Simulation summary

C26H36Br2N4O6 (space group P-1) was studied in r2SCAN+rVV10 shifted to the HSE06 gap, where its optical absorption edge at 1 μm⁻¹ (direct transitions only) equals 4.16 eV, its theoretical offset of the absorption onset above the band gap equals 0.10 eV, its optical absorption edge at 10 μm⁻¹ (direct transitions only) equals 4.21 eV, its absorption coefficient at 589 nm from direct transitions equals 0.00 per μm and its maximum theoretical PV efficiency for a 0.5-micrometer-thick absorber (direct absorption only) equals 0.0 %.

Within r2SCAN+U, UAgLi₂Br₈ (space group P-1, no. 2) is found to have an average QTAIM atomic volume of Li of 4.1 Å³, an average QTAIM atomic volume of Ag of 23.1 Å³, an average QTAIM atomic volume of U of 18.8 Å³ and an average QTAIM atomic volume of Br of 41.0 Å³.

Within r2SCAN meta-GGA, Fe₄WV (space group P-3m1, no. 164) is found to have a theoretical band gap with SOC of 0.00 eV.

Within r2SCAN+rVV10, Bi₃Mg₂Ba₂ (space group C2/m, no. 12) is found to have a minimum magnesium–bismuth bond distance d_min of 2.89 Å, a nearest-neighbour spacing d(Bi–Bi) of 3.02 Å and a minimum barium–bismuth bond distance d_min of 3.52 Å.

Cu₈Mg₃Ca (space group R3m, no. 160) was studied in r2SCAN meta-GGA, where its elastic shear modulus equals 39.0 GPa, its Young's modulus (Y) equals 103 GPa, its Poisson's ratio (μ) equals 0.32, its crystallographic density D_x equals 5.83 g/cc, its inverse volume compressibility equals 93.8 GPa and its universal anisotropy equals 0.21.

Within r2SCAN meta-GGA, BaMg6Au4 (space group P-6m2) is found to have a bulk modulus B_0 of 62 GPa.

Zn₃IrNi₂Zr₃ (space group P-62m, no. 189) was studied in r2SCAN meta-GGA, where its magnitude of C_Q(Ni) equals 26.4 MHz, its highest zero-field quadrupole resonance frequency of the Ni nuclei equals 13.2 MHz, its electric field gradient V_zz at Zn equals 2.77 ×10²¹ V/m², its asymmetry parameter η of the Zn EFG tensor equals 0.35, its magnitude of C_Q(Zn) equals 8.18 MHz and its highest zero-field quadrupole resonance frequency of the Zn nuclei equals 2.40 MHz.

Within r2SCAN+U+rVV10, MnBiNaCl₆ (space group P-31c, no. 163) is found to have an electric field gradient V_zz at Na of 0.028 ×10²¹ V/m², an asymmetry parameter η of the Na EFG tensor of 0.00, a magnitude of C_Q(Na) of 0.070 MHz, a highest zero-field quadrupole resonance frequency of the Na nuclei of 0.035 MHz, an electric field gradient V_zz at Bi of 4.42 ×10²¹ V/m² and an asymmetry parameter η of the Bi EFG tensor of 0.00.

USc₃Tl₄S₈ (space group R-3m, no. 166) was studied in r2SCAN meta-GGA, where its unsigned on-site spin magnetic moment (U, w/ SOC) equals 2.15 Bohr magnetons.

V₃O₅F (space group Pmn2₁, no. 31) was studied in r2SCAN+U, where its stiffness matrix element C11 equals 363 GPa, its stiffness matrix element C12 equals 145 GPa, its stiffness matrix element C13 equals 146 GPa, its stiffness matrix element C22 equals 240 GPa, its stiffness matrix element C23 equals 143 GPa and its stiffness matrix element C33 equals 248 GPa.

Within HSE06 hybrid DFT, NaAgRe2O8 (space group C2/m) is found to have a theoretical E_g (direct) of 4.05 eV, a theoretical band gap with SOC of 3.93 eV and a theoretical lowest direct bandgap including spin-orbit interaction of 3.99 eV.

Within r2SCAN+rVV10, Ag₂BaCl₆ (space group Immm, no. 71) is found to have a (ρλ)_max (worst transport axis) of 67.0 ×10⁻¹⁶ Ω m².

AuAgY₂ (space group P4/mmm, no. 123) was studied in r2SCAN meta-GGA, where its yttrium 4d occupation number per atom equals 2.1, its yttrium 4d band centre (filled states only, Fermi level at zero) equals -2.25 eV, its silver 4d occupation number per atom equals 9.7, its silver 4d band centre (filled states only, Fermi level at zero) equals -5.19 eV, its gold 5d occupation number per atom equals 9.6 and its gold 5d band centre (filled states only, Fermi level at zero) equals -5.07 eV.

The 189Os Mössbauer spectrum of Ra2YOsO6 (space group Fm-3m) was studied in r2SCAN meta-GGA, where its Os IS (vs. 189Ir source) equals -0.05 mm/s.

Within r2SCAN meta-GGA, CdPd₂Zr (space group Fm-3m, no. 225) is found to have a spectral position of the reflectivity minimum of 660 nm and a reflectance at the dip of 33 %.

Within r2SCAN+U, quadruple perovskite Mn₄Cu₃SmO₁₂ (space group Im-3, no. 204) is found to have a volume per atom of 9.7 Å³ per atom.

Within r2SCAN meta-GGA, Zn₄Ir₂Ni (space group I4/mmm, no. 139) is found to have a volume-specific absorption cross-section σ_abs/V of a small sphere in H₂O (400–700 nm) of 19 μm²/μm³ and a volume-specific absorption cross-section σ_abs/V of a small sphere in H₂O (700–1350 nm) of 4.2 μm²/μm³.

Within r2SCAN + spin-orbit coupling, Ga₂PdBr₆Cl₂ (space group C2/m, no. 12) is found to have an energy separation of the spin-split valence bands of 0.00 meV, an α (VB spin splitting) of 0.00 eV Å, a conduction-band spin splitting Δ_c of 0.00 meV and a conduction band spin splitting parameter α_c of 0.00 eV Å.

Within r2SCAN meta-GGA, AuCa₂Ge₂ (space group C2/m, no. 12) is found to have an average partial charge on calcium by Bader partitioning of 1.39 e, an average partial charge on gold by Bader partitioning of -1.11 e and an average partial charge on germanium by Bader partitioning of -0.83 e.

Ag₃Rb₄F₁₀ (space group I4/mmm, no. 139) was studied in r2SCAN meta-GGA, where its minimum silver–fluorine bond distance d_min equals 2.16 Å and its minimum rubidium–fluorine bond distance d_min equals 2.75 Å.

Within r2SCAN meta-GGA, InPt₈La₃ (space group R3m, no. 160) is found to have a bulk modulus B_0 of 143 GPa.

Cs2Cu3HgF12 (space group C2/m) was studied in r2SCAN meta-GGA, where its volume per atom equals 15.6 Å³ per atom.

Within r2SCAN+rVV10, C₁₀H₆CdN₁₂ (space group I4₁/amd, no. 141) is found to have an E_hull of 261 meV atom⁻¹, an energy of cohesion of 5.04 eV per atom and a crystallographic density D_x of 2.00 g/cc.

Within r2SCAN meta-GGA, AuTi₃C (space group P2₁/m, no. 11) is found to have an average partial charge on titanium by Bader partitioning of 1.23 e, an average partial charge on gold by Bader partitioning of -1.52 e and an average partial charge on carbon by Bader partitioning of -2.16 e.